Simulation summary

Co2TaAl [Fm-3m], elements: Al and Co by DFT-r2SCAN → formation energy E<sub>f</sub> of the most favorable Al–Co swap defect 2.77 eV
Ni1 P1 Sc1 [Pnma, orthorhombic], H interstitial defect (H<sub>i</sub>) by DFT-r2SCAN → E<sub>b</sub> of one added H atom -0.69 eV, change in cell volume induced by one extra hydrogen atom 2.5 Å3, net cell magnetic moment change ΔM for one added H atom 0.00 Bohr magnetons
magnesium hafnate(0001) surface [R-3, rhombohedral] by DFT-r2SCAN → ionisation energy 6.0 eV
Al6 C12 O1 Ta18 [P-62m, hexagonal], spin polarization neglected by DFT-r2SCAN → volume 13 Å3/atom
Sc2AgSe [P63/mmc] by DFT-r2SCAN → shear modulus G 32 GPa, Young's modulus 84 GPa
Cd1 Ge1 Mg28 O32 Zn2 [I4/mmm, tetragonal] by r2SCANh → net spin moment 0.0 μB per atom
Pb3 Sn1 [P-4m2, tetragonal] by r2SCAN+rVV10 → volume 39 Å3/atom
In1 Ir2 Sc1(111) surface [P4/mmm, tetragonal] by DFT-r2SCAN → surface energy 1.6 J/m²
As1 Cs2 Li1 O4 [Cmc2<sub>1</sub>, orthorhombic] by DFT-HSE06 → calculated min. direct gap 5.82 eV, calculated band gap including spin-orbit coupling 5.82 eV
In2 Sb1 Se1(001) surface [P4/mmm, tetragonal] by DFT-PBEsol → surface energy 0.4 J/m²
Bi1 S3 Sm1 [Pnma, orthorhombic] by r2SCAN+rVV10 → bulk modulus B<sub>0</sub> 58 GPa
tribarium silicate [I4/mcm, tetragonal] by DFT-r2SCAN → elongation of the equilibrium crystal shape 1.054, equilibrium morphology flatness 1, largest {hkl} Wulff area fraction 54 %, area-weighted mean surface energy from the Wulff construction 0.79 J/m², energy of formation for a particle 5 nanometres in size -3.050 eV/atom, sphericity of the Wulff shape 0.93